First-principles data

When a (110) slab of Y5Ag in P4/mmm (10.0 Å film) is calculated with r2SCAN+rVV10 (remark: doubtful: it includes the strain energy of another functional's geometry), the surface formation energy is 1.1 J/m².
When the (100) surface of HgGeSe in Pmn21 (7.8 Å film) is calculated with PBEsol+D3(BJ) (remark: doubtful: it includes the strain energy of another functional's geometry), the surface formation energy is 0.5 J/m².
When the (110) surface of NiBiO4 in I41md (9.5 Å film) is calculated with HISS (remark: doubtful: this k-mesh is coarse for a metal), the ionisation energy is 8.5 eV.
When a neutral vacant Y site (VY) (site 1 of 2) in Y6ZnSe5 in C2/m (36-atom cell) is calculated with HSE, the electronic DOS in a window of about ±0.4 eV centered on the Fermi energy is 0.297 states/eV per atom.
When a (11-20) slab of TaWMo2C4 in P3m1 (5.8 Å film) is calculated with r2SCAN+SOC, the electronic DOS in a window of about ±0.2 eV centered on the Fermi energy is 0.528 states/eV per atom.
When Si-site Sn (SnSi) in β-NaFeO2-type magnesium silicon nitride (1 in 8) is calculated with HSE, the computed largest eigenvalue gap in the neighborhood of the Fermi level is 4.869 eV and the computed HOMO-LUMO gap is 4.869 eV. Measurements on undoped MgSiN2 (Pna21) find a band gap of 5.6 eV (X-ray emission and absorption).
We ran HISS on a (001) slab of tetragonal potassium tetrahydroborate (9.8 Å film) and found that its computed energy band gap is 7.5 eV.
We ran r2SCAN+rVV10 on PbSn3Se4 in Cmmm and found that its computed HOMO-LUMO gap is 0.000 eV.
When delafossite PdCoO2 in R-3m is calculated with GGA-PBEsol, the electronic DOS in a window of about ±0.4 eV centered on the Fermi energy is 0.328 states/eV per atom.
We ran HSE on the (010) surface of Co4Pt3Ni in Immm (5.6 Å film) (remark: doubtful: it includes the strain energy of another functional's geometry) and found that its surface formation energy is 1.7 J/m².
When Pd3Se in I-4 is calculated with HSE (remark: doubtful: it includes the strain energy of another functional's geometry), the heat of formation is -0.3 eV atom⁻¹.
When a neutral vacant O site (VO) (next to 1 Cu and 3 In) in CuIn4AlO8 in F-43m (28-atom cell) is calculated with r2SCAN+D3(BJ)-ATM, the electronic DOS in a window of about ±0.4 eV centered on the Fermi energy is 0.263 states/eV per atom, the net μ_spin per cell is 0.000 μB and the highest spin magnetic moment among all atomic sites is 0.000 μB.
When IrPTe in Pca21 is calculated with GGA-PBEsol, the orientationally averaged effective hole mass (harmonic average) is 0.419 m_0, the G_VRH is 106.7 GPa, the VRH Young's modulus is 265.2 GPa, the Poisson's ratio (Voigt–Reuss–Hill average) is 0.242 and the aggregate compressional wave velocity VP is 5.440 km/s.
We ran r²SCAN on a neutral Sc interstitial (Sc_i) in Mg2Sc6N in Fm-3m (36-atom cell) and found that its maximum displacement of a host atom from its unrelaxed position is 3.210 Å.
When a (110) slab of Ca2AuGa in Amm2 (9.1 Å film) is calculated with r2SCAN+D3(BJ)-ATM+SOC (remark: doubtful: it includes the strain energy of another functional's geometry), the surface formation energy is 0.8 J/m².
We ran HSE on Al substituting for Pb in orthorhombic CsPbCl3 in Pnma (12.5% Al) and found that its computed largest eigenvalue gap in the neighborhood of the Fermi level is 2.498 eV and its computed HOMO-LUMO gap is 0.000 eV.